| compound | symmetry | case | theory | remark | result |
|---|---|---|---|---|---|
| Mg2 S3 Se1 Zn2 | C2 | - | LDA | - | computed band gap 2.26 eV |
| intermetallic Zr<sub>2</sub>Ir<sub>3</sub>Cd<sub>2</sub> | R-3m | - | vdW-DF-C09 | doubtful: it includes the strain energy of another functional's geometry | ΔH<sub>f</sub> -0.50 eV/atom |
| Ti3CoIr2Al6 | Cmmm | - | rev-vdW-DF2 | - | density of states N(E) averaged over approximately E<sub>F</sub> ± 0.4 eV 0.668 states/eV per atom |
| BaSrLa4Zn2O10 | I422 | - | PBEsol+D3(BJ) | doubtful: it includes the strain energy of another functional's geometry | ΔH<sub>mix</sub> relative to BaLa<sub>2</sub>ZnO<sub>5</sub> (I4/mcm) and SrLa<sub>2</sub>ZnO<sub>5</sub> (I4/mcm) 0.635 meV per atom |
| Pb4 S1 Se3 | Pmmm | - | GGA-PBEsol | - | ΔH<sub>f</sub> -0.54 eV/atom |
| TaTiMoS6 | P3m1 | - | HSE06+D3(BJ) | doubtful: it includes the strain energy of another functional's geometry | ΔH<sub>f</sub> -1.18 eV/atom |
| MgCd4Te5 | I-4 | - | LDA | - | m<sub>e</sub>* 0.07 mₑ |
| calcium zinc telluride CaZn<sub>5</sub>Te<sub>6</sub> | P-31m | - | HSE12 | - | cell volume per atom 25.2 Å³/atom |
| intermetallic ZrW | Fd-3m | - | r²SCAN | - | lowest q = 0 optical phonon frequency ν<sub>opt</sub> (minus sign if imaginary) 127.4 cm-1 |
| In3AlP3Sb | R3m | +3.38% shear strain between [0001] and [11-20] | HSE | - | computed direct band gap 0.161 eV |
| K2 Li1 Na1 Se1 Te1 | I2<sub>1</sub>2<sub>1</sub>2<sub>1</sub> | - | r2SCAN+D4 | - | m<sub>e</sub>* 0.27 mₑ |
| cesium sodium aluminum fluoride Cs<sub>2</sub>NaAlF<sub>6</sub> | Fm-3m | - | GGA-PBEsol | - | ε<sub>s</sub> 7.5 |